DFT results

formula & space group & system & functional & lattice thermal conductivity [W/(m K)] & isotopically pure lattice thermal conductivity [W/(m K)] & lattice thermal conductivity in 100 nm grains [W/(m K)] & lattice thermal diffusivity [mm²/s] & isochoric heat capacity [MJ/(m³ K)] & heat capacity weighted anharmonic linewidth percent of frequency \\
\hline
Sr$_3$LaMn$_2$W$_2$O$_{12}$ & P1 & T/K = 600 & r2SCAN+U & 1.7 & 1.7 & 1.5 & 0.56 & 2.99 & 7.6 \\